DFT results

Q: What does PBEsol give for Cu4Ag2Al9 in P-1?
A: The density of states N(E) averaged over approximately EF ± 0.4 eV is 0.320 states/eV per atom and the relative energy vs. C2 ordering is -0.065 meV atom⁻¹.

Q: What does BEEF-vdW give for MnFe3PdPt5 in Pmm2 (remark: not the ground state)?
A: The net magnetic moment μ is 1.51 μB/atom.

Q: What does G0W0+BSE give for Li8SnGeO8 in Amm2?
A: The binding energy E_bind of the lowest momentum-direct exciton is 1.315 eV, the excitation energy of the lowest-lying bright excitonic state is 4.858 eV and the refractive index n at 589 nm with electron-hole interaction is 1.739.

Q: What does MACE-MPA-0 (machine-learned potential) give for YSc3InN5 in Imm2 (remark: without LO-TO splitting)?
A: The highest optical phonon frequency at Γ is 588 1/cm.